DFT results

Compound; Symmetry; Functional; Result
AlO6PaV; P312; r²SCAN; "nearest neighbours (Al–O) 1.90 Å; nearest neighbours (V–O) 1.93 Å; nearest neighbours (Pa–O) 2.20 Å"
Mg2Ru2Sn; P4/mbm; r²SCAN; "magnetisation 0.078 T; spin polarisation at Fermi level -59 %"
Mn3Sc2Si; P6_3/mmc; r²SCAN; "unscreened plasma energy of free electrons 2.22 eV; lowest plasmon 16.04 eV; plasmonic quality −ε1/ε2 at 633 nm 0.02; sunlight absorbed by an opaque piece 45 %; daylight through a 10 nm film 27 %; mean interband ε2 from 800 to 2500 nm 33"
K3NpSc3Te8; R-3m; r²SCAN+rVV10 shifted to the HSE06 gap; "calculated onset above band gap 0.59 eV; onset of direct absorption at 10 per μm 1.86 eV; direct absorption at 589 nm 12 per μm; efficiency of an ideal solar cell 0.5 μm thick by direct absorption 17.7 %"
GeRbSe3Y; P2_1/m; HSE; calculated band gap 1.53 eV
BeCl5CsPb; C2/c; r²SCAN+rVV10; "calculated least direct gap 3.89 eV; calculated band gap with spin-orbit coupling 3.12 eV"
CuNi4Rh4; I4/mmm; r²SCAN; "magnetisation 0.75 T; spin polarisation at Fermi level -32 %"
La2ScMgO; P4/mmm; r²SCAN; "electrons per atom (filled shells, O 2p) 4.8; band centre from the Fermi level (filled shells, O 2p) -5.64 eV"
La2OSe2; P2_1/c; r²SCAN; "hole mass (at 3° from c) 0.53 m_e; hole mass (along b) 3.5 m_e; hole mass (at 3° from the normal to the bc plane) 9.7 m_e"
AlCu2InS4; I-42m; r²SCAN; "bulk over shear modulus 2.55; longitudinal sound speed 5.45 km/s; transverse sound speed 2.76 km/s; mean sound speed 3.10 km/s; Debye temperature 342 K; minimum lattice thermal conductivity 0.84 W/(m K)"
CuGeYb; P6_3/mmc; r²SCAN; "width of hyperbolic range 0.00 eV; mean interband ε2 from 800 to 2500 nm 32"
CuSbSe; Pmn2_1; r²SCAN; "elastic constant (C44) 31.0 GPa; elastic constant (C55) 25.1 GPa; elastic constant (C66) 17.3 GPa"
MnPuRuSi2; I-4m2; r²SCAN; "electrons per atom (filled shells, Pu 6d) 2.6; band centre from the Fermi level (filled shells, Pu 6d) -3.30 eV; electrons per atom (filled shells, Pu 5f) 5.3; band centre from the Fermi level (filled shells, Pu 5f) -1.05 eV; electrons per atom (filled shells, Mn 3d) 5.6; band centre from the Fermi level (filled shells, Mn 3d) -2.73 eV"
Tl2PuTe2O8; P-1; r²SCAN+rVV10; sizes of spin moments (with spin-orbit coupling, Pu) 1.55 μB
Mg3Ag4Al2; C2/m; r²SCAN; "field gradient Vzz (Al) 1.60 ×10²¹ V/m²; field gradient's asymmetry (Al) 0.46; quadrupole coupling size (Al) 5.66 MHz; highest NQR line (Al) 1.63 MHz"
Ga2IrY8; C2/m; r²SCAN; "unscreened plasma energy of free electrons 1.74 eV; least unscreened plasma energy over polarisations 1.60 eV; lowest plasmon 12.67 eV; plasmonic quality −ε1/ε2 at 633 nm 0.07; sunlight absorbed by an opaque piece 45 %; daylight through a 10 nm film 29 %"